Computed values

crystal & space group & functional & result \\
\hline
In3AlN3Sb & P3m1 & r²SCAN & density of states within about 0.2 eV of the Fermi energy 0.169 states/eV per atom \\
ZrTi2SnS8 & C2/m & PBEsol & mean atomic volume 21.0 Å³/atom \\
C$_{11}$H$_{20}$N$_{2}$O$_{3}$ & P1 & rVV10 & CBM effective mass 3.12 m_e \\
CrMnCo$_{4}$Al$_{2}$ & P4/mmm & r²SCAN & E$_{form}$ -0.30 eV/atom \\